First-principles data

formula & space group & case & method & result \\
\hline
trigonal Ta$_3$Cr$_2$Mo$_4$ & P-3m1, trigonal & +1.5% uniaxial strain along [1-100] & DFT-r2SCAN & N(E) within ~0.2 eV of E$_F$ 0.563 states/eV per atom; strain energy 2.244 meV per atom; σ (uniaxial, tension positive) 3.032 GPa \\
tetragonal Ca$_2$TaO$_4$ & I4/mmm, tetragonal & - & WC & N(E) within ~0.2 eV of E$_F$ 0.356 states/eV per atom \\